compound  case  method  remark  result
N on O's site in amorphous InGaZnO4 (cooled at 3 K/ps)  at an O site originally bonded to In at 2.06 Å, In at 2.09 Å, In at 2.10 Å, Fermi level at the conduction band minimum, against ½N2 and ½O2  HSE06 (relaxed in HSE06)  a learned potential made the glass; not checked against measurements, and a related check on crystals missed; one site in one model  formation energy of the defect in the +1 charge state 5.89 eV; formation energy of the defect in the 0 charge state 4.66 eV; formation energy of the defect in the -1 charge state 4.21 eV
BF* on Ir(111)  -  r2SCAN+rVV10//rev-vdW-DF2  the same calculation in rev-vdW-DF2 missed its lab check  E<sub>f</sub> [BH<sub>3</sub>(g)/HF(g)/H<sub>2</sub>(g) reference] -3.57 eV
interstitial O in amorphous In-Ga-Zn oxide (In:Ga:Zn = 1:3:6)  at a site where it rests at charge 0 as a peroxide ion, with O bonded to Ga at 1.92 Å, Zn at 2.13 Å, Zn at 2.19 Å, and O bonded to Zn at 2.08 Å, Ga at 2.08 Å, Fermi level at the conduction band minimum, against ½O2  hybrid DFT (HSE06)  a learned potential made the glass; not checked against measurements, and a related check on crystals missed; one site in one model  formation energy of the defect in the 0 charge state 1.02 eV
CH3C adsorbed on Si-terminated C49-TiSi2(021) (axes a < c < b)  -  rev-vdW-DF2  this method missed its lab check  formation energy w.r.t. CH<sub>4</sub>(g) + H<sub>2</sub>(g) 1.42 eV